First-principles data

## chromium vanadium sulfide Cr2VS4 [Cm, monoclinic]
r2SCAN results
mean Bader charge (Cr): 1.36 e
mean Bader charge (V): 1.38 e
mean Bader charge (S): -1.03 e

## francium tungsten iodide Fr2WI6 [Fm-3m, cubic]
r2SCAN+U+rVV10 results
mean Bader charge (Fr): 0.83 e
mean Bader charge (W): 1.44 e
mean Bader charge (I): -0.52 e